Simulation summary

AgBrCl, neutral missing Ag atom (VAg) in a sheet, 36-atom host supercell, chemical potentials taken from the elemental phases by r2SCAN+SOC (remark: doubtful: it includes the strain energy of another functional's geometry) -> energy of formation 1.67 eV
InSc2MgN (P4/mmm), neutral H at an interstitial site (H_i), 30-atom host supercell, chemical potentials taken from the elemental phases by HSE (remark: doubtful: it includes the strain energy of another functional's geometry) -> energy of formation 0.40 eV